DFT results

Compound & Space group & System & Method & MLIP ordering energy (MLIP-relaxed cells, no DFT relaxation) [meV atom⁻¹] \\
\hline
Li2CoInO4 (lithium cobalt indium oxide) & No. 12 & pair: In Li & a learned potential, in random cells that it relaxed and DFT didn't & 78 \\